## SrTiSiO5 [C2/c], electrons
HSE06 + SOC results
(S²σ/τ)_max at T = 300 K: 26 ×10¹⁰ W/(m K² s)
(S²σ/τ)_max at T = 600 K: 48 ×10¹⁰ W/(m K² s)
(S²σ/τ)_max at T = 900 K: 60 ×10¹⁰ W/(m K² s)

## GaSr6N5 [P6_3/mcm, hexagonal], holes in the valence band
HSE06 + SOC results
(S²σ/τ)_max at T = 600 K: 8.7 ×10¹⁰ W/(m K² s)
(S²σ/τ)_max at T = 900 K: 11 ×10¹⁰ W/(m K² s)

## AgZnInF6 [P-31c], holes
r2SCAN + SOC results
remark: The holes are so heavy that they may hop rather than move in bands, which the calculation assumes
(S²σ/τ)_max at T = 300 K: 16 ×10¹⁰ W/(m K² s)

## Al4HfC4 [P-3m1, trigonal], n-type conduction
r2SCAN + SOC results
remark: The undoped crystal's own electrons and holes change the coefficient by 10 μV/K or more up to 10²⁰ per cm³ at 300 K, up to 10²¹ at 600 K and up to 10²¹ at 900 K, and the second set's often at heavier doping and lower temperature too. Those values, of which some even have their sign reversed, hang on the overlap, and on giving electrons and holes the same relaxation time. r2SCAN can close a real gap
(S²σ/τ)_max at T = 300 K: 0.29 ×10¹⁰ W/(m K² s)
(S²σ/τ)_max at T = 600 K: 1.1 ×10¹⁰ W/(m K² s)
(S²σ/τ)_max at T = 900 K: 2.1 ×10¹⁰ W/(m K² s)

## eta-TiNi3 [P63/mmc], holes
r2SCAN + SOC results
remark: The undoped crystal's own electrons and holes change the coefficient by 10 μV/K or more up to 10²¹ per cm³ at 300 K, up to 10²¹ at 600 K and up to 10²¹ at 900 K, and the second set's often at heavier doping and lower temperature too. Those values, of which some even have their sign reversed, hang on the overlap, and on giving electrons and holes the same relaxation time
(S²σ/τ)_max at T = 300 K: 0.17 ×10¹⁰ W/(m K² s)
(S²σ/τ)_max at T = 900 K: 2.6 ×10¹⁰ W/(m K² s)

## Pd2BaS4 [P2_1/m, monoclinic], holes in the valence band
HSE06 + SOC results
(S²σ/τ)_max at T = 300 K: 13 ×10¹⁰ W/(m K² s)
(S²σ/τ)_max at T = 600 K: 26 ×10¹⁰ W/(m K² s)
(S²σ/τ)_max at T = 900 K: 32 ×10¹⁰ W/(m K² s)

## SnGe4Te4Se [R3m, rhombohedral], n-type conduction
HSE06 + SOC results
(S²σ/τ)_max at T = 300 K: 19 ×10¹⁰ W/(m K² s)
(S²σ/τ)_max at T = 600 K: 69 ×10¹⁰ W/(m K² s)
(S²σ/τ)_max at T = 900 K: 140 ×10¹⁰ W/(m K² s)

## ZrP2S6 [P4_2/m, tetragonal], n-type conduction
HSE06 + SOC results
peak thermoelectric power factor per relaxation time at 300 K for a thermopower magnitude of 100 μV/K or more: 3.5 ×10¹⁰ W/(m K² s)

## Bi2Ca2Sr2S [I4/mmm, tetragonal], n-type conduction
HSE06 + SOC results
peak thermoelectric power factor per relaxation time at 600 K for a thermopower magnitude of 100 μV/K or more: 9.2 ×10¹⁰ W/(m K² s)
peak thermoelectric power factor per relaxation time at 900 K for a thermopower magnitude of 100 μV/K or more: 22 ×10¹⁰ W/(m K² s)

## Zr8Y2O19 [P-4m2, tetragonal], n-type conduction
r2SCAN + SOC results
(S²σ/τ)_max at T = 300 K: 2.2 ×10¹⁰ W/(m K² s)
(S²σ/τ)_max at T = 600 K: 4.6 ×10¹⁰ W/(m K² s)
(S²σ/τ)_max at T = 900 K: 7.9 ×10¹⁰ W/(m K² s)

## Cs2PbCl6 [Fm-3m], holes
HSE06 + SOC results
(S²σ/τ)_max at T = 300 K: 20 ×10¹⁰ W/(m K² s)
(S²σ/τ)_max at T = 600 K: 31 ×10¹⁰ W/(m K² s)
(S²σ/τ)_max at T = 900 K: 37 ×10¹⁰ W/(m K² s)

## CaBaO2 [Pnma, orthorhombic], n-type conduction
HSE06 + SOC results
peak thermoelectric power factor per relaxation time at 900 K for a thermopower magnitude of 100 μV/K or more: 24 ×10¹⁰ W/(m K² s)